Computed values

Q: What does DFT-PBEsol give for CsIrSe2 (R-3m)?
A: The elastic Debye temperature θD is 238.4 K.

Q: What does PET-OMat-S (machine-learned potential) give for monoclinic As1 Mg1 P1 Sn1 (Cc)?
A: The elastic Debye temperature θD is 287.9 K.

Q: What does DFT-PBEsol give for orthorhombic ordered Zn₀.₅Cd₀.₅Cu₂O₃ (Pmm2)?
A: The elastic Debye temperature θD is 327.7 K.

Task: estimate the HISS result for hexagonal Bi1 K4 Na2 P1 (P6̄m2).
Answer: elastic Debye temperature θD 196.5 K

Q: What does PET-OMAD-S (machine-learned potential) give for orthorhombic Al1 B1 In1 P3 (Pmn2₁)?
A: The elastic Debye temperature θD is 457.9 K.

Q: What does DFT-PBEsol give for tetragonal ordered Rb₀.₅K₀.₅CaAs (P4mm)?
A: The elastic Debye temperature θD is 197.5 K.

Q: What does HISS give for tetragonal Al1 Mn1 Sn1 (I4mm)?
A: The elastic Debye temperature θD is 494.7 K.

Q: What does hybrid DFT (HSE06) give for rhombohedral Mg1 Sr1 Zn2 (R3̄m)?
A: The elastic Debye temperature θD is 235.3 K.